DFT results

Q: What does r²SCAN+rVV10 give for (cyclopentadienyl)tris(dimethylamido)hafnium adsorbed on a full inhibitor layer of benzenethiol (bound by PhSH → C6H5* + S* + ½ H2; 1.9 per nm²), less one molecule per cell, on bare Ru(0001) (1.57 nm² cell)?
A: The shortest distance from the molecule's C to the surface's Ru is 2.14 Å, the height of the precursor's Hf above the undisturbed layer's top heavy atom is 2.1 Å and the net Bader charge of the adsorbed molecule is -0.21 e.